Calculated properties

With r2SCAN+rVV10, we obtain for rhombohedral NaScO2(0001)/hexagonal ZnO(0001)A, fit 2 a work of separation W_sep of 1.70 J m⁻², a shortest nearest-neighbor distance across the interface of 2.03 Å and a dipole potential step across the interface of -3.57 eV.
With r2SCAN+rVV10 with HSE06 band edges, we obtain for a cubic CaO(100)/hexagonal GaN(11-20) junction a valence band offset Ev(CaO) − Ev(GaN) of -0.672 eV and a conduction band offset Ec(CaO) − Ec(GaN) of 1.44 eV. As measured, the interface of GaN with CaO has a valence band offset of 1 eV (GaN's edge is the higher, film, XPS) and a conduction band offset of 2.5 eV (CaO's edge is the higher, film, XPS).
Calculations on monolayer SnS2 stacked on monolayer GeH with r2SCAN+rVV10 with HSE06 band edges (remark: unreliable, as it has next to no gap) yield a conduction band offset Ec(SnS2) − Ec(GeH) of -1.78 eV.
Calculations on tetragonal Mo3B2(100)/cubic TiC(100) with r2SCAN+rVV10 yield a work of separation W_sep of 4.48 J m⁻², a shortest nearest-neighbor distance across the interface of 2.12 Å and a contact potential difference V_CPD of -0.0453 eV.
Calculations on cubic NaF(100)/tetragonal CuInSe2(110) with r2SCAN+rVV10 yield a work of separation W_sep of 0.235 J m⁻², a shortest nearest-neighbor distance across the interface of 2.22 Å and a dipole potential step across the interface of -1.50 eV.
With r2SCAN+rVV10 with HSE06 band edges, we obtain for a rhombohedral La2GeI2(0001)/hexagonal WSe2(0001) junction a valence band offset Ev(La2GeI2) − Ev(WSe2) of 0.0543 eV and a conduction band offset Ec(La2GeI2) − Ec(WSe2) of -0.726 eV.
Calculations on a cubic BaS(100)/tetragonal BaTiO3(100) junction with r2SCAN+rVV10 with HSE06 band edges yield a valence band offset Ev(BaS) − Ev(BaTiO3) of 1.49 eV and a conduction band offset Ec(BaS) − Ec(BaTiO3) of 1.27 eV.
With r2SCAN+rVV10 with HSE06 band edges, we obtain for Fd-3m LaRu2(110) on R-3c Ga2O3(01-12) (remark: this method failed a lab check: a barrier's change between two metals on one substrate) an electron Schottky barrier of 0.759 eV and a hole Schottky barrier of 3.88 eV.
Calculations on a fcc Pd(100) contact to monoclinic InGa3N4(010) [wurtzite (11-20)] with r2SCAN+rVV10 with HSE06 band edges (remark: this method failed a lab check: a barrier's change between two metals on one substrate) yield an electron Schottky barrier of 0.718 eV and a hole Schottky barrier of 1.47 eV.
With r2SCAN+rVV10 with HSE06 band edges, we obtain for a tetragonal MoO2(100) contact to hexagonal MoS2(0001) (remark: this method failed a lab check: a barrier's change between two metals on one substrate) an electron Schottky barrier of 1.26 eV and a hole Schottky barrier of 0.190 eV.
Calculations on tetragonal HgCdTe2(100) [zincblende (110)]/zircon-type HfSiO4(101) with r2SCAN+rVV10 yield a work of separation W_sep of 0.464 J m⁻², a shortest nearest-neighbor distance across the interface of 2.35 Å and a dipole potential step across the interface of 0.343 eV.
With r2SCAN+rVV10, we obtain for BeAl2O4(100) (olivine structure) with a Nb(110) overlayer an interlayer distance at the interface of 2.02 Å.
With r2SCAN+rVV10 with HSE06 band edges, we obtain for I41/a SrWO4(101) on P-3m1 SrZn2P2(0001) a valence band offset Ev(SrWO4) − Ev(SrZn2P2) of -3.24 eV and a conduction band offset Ec(SrWO4) − Ec(SrZn2P2) of 1.26 eV.
Calculations on monoclinic TaAs2(100)/cubic SrF2(111) with r2SCAN+rVV10 (remark: this method failed a lab check: work of separation) yield a work of separation W_sep of 0.658 J m⁻².
Calculations on zinc-blende GaN in F-43m with derived from HSE06 and from an estimate of the branch point (r2SCAN+rVV10) yield a shifted BPE referenced to the bottom of the conduction band of -0.792 eV.
Calculations on a hexagonal NiAs(10-10) contact to rhombohedral Ga2O3(01-12) with r2SCAN+rVV10 with HSE06 band edges (remark: this method failed a lab check: a barrier's change between two metals on one substrate) yield an electron Schottky barrier of 2.21 eV and a hole Schottky barrier of 2.42 eV.
Calculations on Pmmn Cu3Sn(001) on P-6m2 NbN(10-11) with r2SCAN+rVV10 yield a work of separation W_sep of 2.81 J m⁻², a shortest nearest-neighbor distance across the interface of 2.49 Å and a contact potential difference V_CPD of 1.00 eV.
With r2SCAN+rVV10 with HSE06 band edges, we obtain for Ti-terminated PbTiO3(100) (tetragonal perovskite structure) with a Pd(111) overlayer an electron Schottky barrier of 1.32 eV.
With DFT-r2SCAN, we obtain for the (0 1 0) face of TiW4 in C2/m an E_vac − EF of 4.78 eV.
With HSE06 + spin-orbit coupling, we obtain for AlAs0.875Sb0.125/Al0.75Ga0.25As0.9375Sb0.0625 on GaAs(001) a conduction band offset Ec(Al0.75Ga0.25As0.9375Sb0.0625) − Ec(AlAs0.875Sb0.125) of 0.152 eV, a valence band offset Ev(AlAs0.875Sb0.125) − Ev(Al0.75Ga0.25As0.9375Sb0.0625) of 0.00995 eV, a calculated band gap Eg of AlAs0.875Sb0.125 of 1.62 eV and a calculated band gap Eg of Al0.75Ga0.25As0.9375Sb0.0625 of 1.79 eV.
Calculations on α-Ti3SiC2(0001)/α-W(110) with r2SCAN+rVV10 yield a work of separation W_sep of 4.97 J m⁻², a shortest nearest-neighbor distance across the interface of 2.62 Å and a contact potential difference V_CPD of -0.224 eV.
With r2SCAN+rVV10 with HSE06 band edges, we obtain for a tetragonal BaTiO3(100)/hexagonal ZnS(10-10) [4H polytype] junction a valence band offset Ev(BaTiO3) − Ev(ZnS) of 0.415 eV and a conduction band offset Ec(BaTiO3) − Ec(ZnS) of 0.257 eV.
With r2SCAN+rVV10 with HSE06 band edges, we obtain for a tetragonal MgH2(100)/cubic CdSe(110) junction a valence band offset Ev(MgH2) − Ev(CdSe) of -1.46 eV and a conduction band offset Ec(MgH2) − Ec(CdSe) of 2.03 eV.
Calculations on a-SiO2 covered by AuW with DFT-r2SCAN (remark: a learned potential made the glass) yield an EWF of 4.35 eV, a vacuum WF of the gate electrode with the dielectric removed of 4.59 eV and a work of separation W_sep without relaxation of 0.142 J m⁻².